{"compound": "hexagonal MgFeGe", "space_group": "P-62m, no. 189", "method": "PBEsol", "density [g/cm³]": 5.592, "mean distance to the nearest neighbour [Å]": 2.539, "lattice constant a [Å]": 6.256, "lattice constant c [Å]": 4.015, "mean distance from the Mg site to its 15 nearest neighbours [Å]": 2.981}
{"compound": "Co2AgCu2", "space_group": "R-3m", "method": "r2SCAN", "density of states within about 0.2 eV of the Fermi level [states/eV per atom]": 0.508, "spin polarisation near the Fermi level [%]": -47.00, "largest spin moment on one atom [μB]": 1.900}
{"compound": "ZrAsBr", "system": "2D slab", "method": "PBEsol", "remark": "doubtful", "ionization potential [eV]": 6.07}
{"compound": "monoclinic ordered Ga0.5Al0.5Sb", "space_group": "Cm, no. 8", "system": "Cm-type order, 56% pairs of dissimilar atoms", "method": "PBE", "volume [Å³/atom]": 30.1}